First-principles data

crystal & symmetry & system & theory & result \\
\hline
Cu2Al & Cmcm & - & DFT-LDA & calculated energy band gap 0.00 eV \\
mitrofanovite Pt$_3$Te$_4$ & - & B replacing Te (site 2 of 2), on 1 of 16 sublattice sites & r2SCAN+D3(BJ) & substitutional energy 2.07 eV \\